Simulation summary

PBEsol gives Sc3Ni2Hg [P4/mmm] a bulk modulus of 106 GPa.
rVV10 gives A15 V3Ir a density of states within about 0.2 eV of the Fermi level of 0.690 states/eV per atom.
PBEsol gives Li2BeSiTe4 [C2] a volume of 27 Å³ per atom.
PET-OMat-S (machine-learned potential) gives Zr4PSe5 [C2/m] ((001) biaxial strain, ε = +1.6%) a volume of 24 Å³ per atom.
PBEsol predicts that W3Se4 [P63/m] has a volume of 20 Å³ per atom.
r2SCAN predicts that Cd2HgSe2Te [P3m1] has an energy of formation of -0.5 eV per atom.
r2SCAN predicts that Rh3Ni3Ag2Al8 [P4/mmm] (at the lattice parameters of Rh3Ni3Cu2Al8) has a bulk modulus of 219 GPa.
PET-OMat-S+D3(BJ) (machine-learned potential) predicts that In3Ga5Se5S3 [P3m1] has a lowest optical phonon at the zone centre (negative if imaginary) of 12.70 cm⁻¹.